DFT results

| formula | space group | case | functional | result |
|---|---|---|---|---|
| MoNbS3Se | No. 1 | Cl-on-Se substitution, 1 in every 6 substituted | r²SCAN+D3(BJ) | lattice constant a 3.285 Å; lattice constant b 5.697 Å; lattice constant c 6.386 Å; mean distance from the doped site to its 3 nearest neighbours 2.515 Å; change in volume per atom -0.407 % |
| CuNi3La2As4 | No. 115 | Au-on-Cu substitution, 1 in every 4 substituted | r2SCAN | lattice constant a 4.290 Å; lattice constant c 9.511 Å; mean distance from the doped site to its 4 nearest neighbours 2.594 Å; change in volume per atom 1.164 % |
| ordered Ga0.2Al0.8P0.2As0.8 | No. 8 | Si-on-As substitution (next to 3 Al and 1 Ga), 1 in every 20 substituted | r2SCAN | lattice constant a 6.891 Å; lattice constant b 19.96 Å; lattice constant c 3.975 Å; mean distance from the doped site to its 4 nearest neighbours 2.417 Å; change in volume per atom 0.087 % |
| Sn2Ge5Se3Te4 | No. 1 | - | r2SCAN | lattice constant a 4.143 Å; lattice constant b 4.537 Å; lattice constant c 21.29 Å |
| Zn2SiO4 phase II | - | As-on-Zn substitution, 1 in every 8 substituted | PBEsol | lattice constant a 7.153 Å; lattice constant c 6.398 Å; mean distance from the doped site to its 4 nearest neighbours 2.197 Å; change in volume per atom 3.340 % |
| fluorite-type Sn2Pt | - | Lu-on-Sn substitution, 1 in every 16 substituted | r2SCAN | lattice constant a 6.479 Å; mean distance from the doped site to its 4 nearest neighbours 2.802 Å; change in volume per atom -0.066 % |
| ordered Mg0.4Cd0.2Zn0.4O | No. 119 | Au-on-Mg substitution, 1 in every 10 substituted | r2SCAN | lattice constant a 3.320 Å; lattice constant c 23.09 Å; mean distance from the doped site to its 4 nearest neighbours 2.269 Å; change in volume per atom 0.953 % |
| Tl3Cu3Ta2S8 | P1 | Se substituting for S (site 1 of 4), 1 in 16 | HSE06 | lattice constant a 5.621 Å; lattice constant b 7.691 Å; lattice constant c 10.55 Å; mean distance from the doped site to its 3 nearest neighbours 2.471 Å; change in volume per atom 0.540 % |